stannite-type Cu2HgSnTe4, ε_biax = +0.75% in the (001) plane by HSE06 -> computed band gap E_g 0.42 eV